Task: estimate the DFT (r2SCAN) result for the (114) surface of Sr3Au4Ga4 (Immm).
Answer: γ_surf 0.73 J m-2

Q: What does DFT (r2SCAN) give for the (112) orthorhombic AlScZnO4 surface (Cmcm)?
A: The γ_surf is 1.21 J m-2.